formula  case  theory  remark  result
N on O's site near the interface of Al2O3 on Al0.25Ga0.75N(0001)  4.7 Å into the amorphous Al2O3 from interface 1, the Ga face, (0001), of Al0.25Ga0.75N against Al2O3, at a site bonded to 3 Al  HSE06 hybrid DFT  one site in one model; one charge is only metastable; the glass itself may hold the carrier; includes a wider rearrangement of the stack; this method missed its lab check  defect level above the Al₀.₂₅Ga₀.₇₅N VBM for a change of charge from +3 to +2 with atoms frozen in the initial-state geometry 1.02 eV; Franck-Condon relaxation energy in charge state +2 after the vertical transition from +3 1.54 eV; 1D configuration coordinate offset ΔQ, charge states +3/+2 1.9 amu^½ Å
V_Al near the SiO₂/Al₀.₂₅Ga₀.₇₅N interface on the polar faces of Al₀.₂₅Ga₀.₇₅N  3.9 Å into the Al₀.₂₅Ga₀.₇₅N from interface 2 (N-face (0001̄) Al₀.₂₅Ga₀.₇₅N against SiO₂), site bonded to 4 N  HSE06 hybrid DFT  one site in one model; a metastable level; not converged with the cell's size; this method missed its lab check  defect level above the Al₀.₂₅Ga₀.₇₅N VBM for a change of charge from -1 to -2 with atoms frozen in the initial-state geometry 2.36 eV; Franck-Condon relaxation energy in charge state -2 after the vertical transition from -1 0.72 eV; defect level above the Al₀.₂₅Ga₀.₇₅N VBM for a change of charge from -2 to -1 with atoms frozen in the initial-state geometry 0.99 eV; Franck-Condon relaxation energy in charge state -1 after the vertical transition from -2 0.65 eV; 1D configuration coordinate offset ΔQ, charge states -1/-2 2.2 amu^½ Å
V_Ga near the interface of Si₃N₄ on the polar faces of Al₀.₂₅Ga₀.₇₅N  d = 5.8 Å from interface 1 on the Al₀.₂₅Ga₀.₇₅N side, metal-polar Al₀.₂₅Ga₀.₇₅N (0001) contacting Si₃N₄, 4×N coordination  HSE06 hybrid DFT  one site in one model; this method missed its lab check  defect level above the Al₀.₂₅Ga₀.₇₅N VBM for a change of charge from -1 to -2 with atoms frozen in the initial-state geometry 2.64 eV; Franck-Condon relaxation energy in charge state -2 after the vertical transition from -1 0.60 eV; defect level above the Al₀.₂₅Ga₀.₇₅N VBM for a change of charge from -2 to -1 with atoms frozen in the initial-state geometry 1.48 eV; Franck-Condon relaxation energy in charge state -1 after the vertical transition from -2 0.56 eV; 1D configuration coordinate offset ΔQ, charge states -1/-2 1.7 amu^½ Å